DFT results

Within r2SCAN+rVV10, an F atom (bonded to La of the surface; accepting 2 H bonds from O) of reacted ClF3 (split into ClF2 (on La) and F (on La)) on hydroxylated hexagonal La2O3(0001), with 10.0 OH per nm² (coverage 0.83 per nm²) (remark: one of several forms of this termination; the surface is metastable, as it has a lower form; other products may be lower) is found to have a r(F_ads–La_surf) of 2.52 angstrom, a d_min(H···A) for H-bonds accepted from O of 1.97 angstrom and a height above the topmost non-hydrogen atom of the adsorbate-free surface of 1.0 angstrom.